{"formula": "InAl2N3", "sg": "Cm", "case": "neutral Al vacancy (site 2 of 4), 36-atom cell", "xc": "PBEsol+D3", "M_tot per cell [μ_B]": 3, "largest local magnetic moment (spin contribution) [μ_B]": 0.645}
{"formula": "ordered Ge0.5Si0.5O2", "sg": "No. 20", "case": "iron substituting for silicon, site fraction 1/4", "xc": "r2SCAN meta-GGA", "M_tot per cell [μ_B]": 4, "largest local magnetic moment (spin contribution) [μ_B]": 3.232}
{"formula": "Ga2AlN3", "sg": "No. 8", "case": "neutral gallium vacancy defect (site 4 of 4), 24 atoms per supercell", "xc": "DFT (PBE)", "M_tot per cell [μ_B]": 3, "largest local magnetic moment (spin contribution) [μ_B]": 0.260}
{"formula": "HfZrS2Te2", "case": "neutral Te vacancy (next to 1 Hf and 2 Zr) in a sheet, 36-atom cell", "xc": "DFT (PBE)", "remark": "doubtful: the moment doesn't fit the electron count, so bands are partly filled on this k-mesh", "M_tot per cell [μ_B]": 1.499, "largest local magnetic moment (spin contribution) [μ_B]": 0.124}
{"formula": "alpha-BiFeO3", "case": "neutral iron antisite on the bismuth site, 30 atoms per supercell", "xc": "DFT-LDA", "M_tot per cell [μ_B]": 5, "largest local magnetic moment (spin contribution) [μ_B]": 4.029}
{"formula": "ordered W0.75Mo0.25O3", "sg": "No. 75", "case": "neutral tungsten vacancy defect (site 2 of 3), 32 atoms per supercell", "xc": "DFT (PBEsol)", "remark": "doubtful", "M_tot per cell [μ_B]": 6}
{"formula": "Cs4PdPtC4", "sg": "No. 164", "case": "barium substituting for cesium (15-fold site), 25% Ba doping", "xc": "DFT (PBE)", "remark": "doubtful: the moment doesn't fit the electron count, so bands are partly filled on this k-mesh", "M_tot per cell [μ_B]": 0.767, "largest local magnetic moment (spin contribution) [μ_B]": 0.045}
{"formula": "Na3BN2", "sg": "P21/c", "case": "neutral B vacancy, 24-atom cell", "xc": "TPSS", "M_tot per cell [μ_B]": 1}
{"formula": "K2PdCl4", "sg": "No. 123", "case": "neutral potassium vacancy defect, 28 atoms per supercell", "xc": "DFT (PBEsol)", "M_tot per cell [μ_B]": 1, "largest local magnetic moment (spin contribution) [μ_B]": 0.122}
{"formula": "wolframite InNbO4", "case": "neutral indium antisite on the niobium site, 24 atoms per supercell", "xc": "DFT (PBEsol)", "M_tot per cell [μ_B]": 2, "largest local magnetic moment (spin contribution) [μ_B]": 0.296}
{"formula": "HfZrTi2O8", "sg": "Cm", "case": "neutral Ti vacancy (site 1 of 2), 36-atom cell", "xc": "r2SCAN+D3(BJ)", "M_tot per cell [μ_B]": 4, "largest local magnetic moment (spin contribution) [μ_B]": 1.200}
{"formula": "In3GaTeSe3", "sg": "P3m1", "case": "Si substituting for Ga, 1 in 4", "xc": "r2SCAN+rVV10", "remark": "doubtful", "M_tot per cell [μ_B]": 0.333, "largest local magnetic moment (spin contribution) [μ_B]": 0.033}
{"formula": "RbLuO2", "sg": "No. 166", "case": "neutral interstitial hydrogen, 28 atoms per supercell", "xc": "r2SCAN meta-GGA", "M_tot per cell [μ_B]": 1, "largest local magnetic moment (spin contribution) [μ_B]": 0.076}
{"formula": "Heusler Co2MnGa", "case": "neutral gallium antisite on the cobalt site, 32 atoms per supercell", "xc": "DFT (PBEsol)", "remark": "doubtful", "M_tot per cell [μ_B]": 33.2}
{"formula": "ordered In0.75Ga0.25Se0.75S0.25", "sg": "No. 156", "case": "silicon substituting for gallium, site fraction 1/4", "xc": "r2SCAN+D3(BJ)", "remark": "doubtful", "M_tot per cell [μ_B]": 0.333, "largest local magnetic moment (spin contribution) [μ_B]": 0.037}
{"formula": "TaNbP2O10", "sg": "P4mm", "case": "neutral O vacancy (site 3 of 4), 28-atom cell", "xc": "DFT (PBE)", "M_tot per cell [μ_B]": 2}